{"formula": "Pt7LuCa2P3", "sg": "I-4m2", "xc": "r²SCAN", "mean atomic volume [Å³ per atom]": 17}
{"formula": "SnRuLaSi", "sg": "P2_1/m", "case": "constrained to the LaRuGeSi lattice", "xc": "GGA-PBEsol", "θD from the mean sound velocity [K]": 352.0}
{"formula": "Ru3CoPtNi", "sg": "P4mm", "xc": "WC", "D(E) averaged from about 0.2 eV below to about 0.2 eV above EF [states/eV per atom]": 1.343, "electron spin polarization in an energy window around EF [%]": -3.42, "highest spin moment of any atom [μB]": 0.905}
{"formula": "SrRh6Sn3P", "sg": "P-6m2", "xc": "PET-OMAD-S (machine-learned potential)", "arithmetic mean of the Voigt and Reuss shear moduli [GPa]": 64.16, "Hill-averaged Young's modulus [GPa]": 168.9, "elastic stiffness c11 [GPa]": 229.2, "elastic stiffness c12 [GPa]": 115.1, "elastic stiffness c13 [GPa]": 119.3, "elastic stiffness c33 [GPa]": 211.4}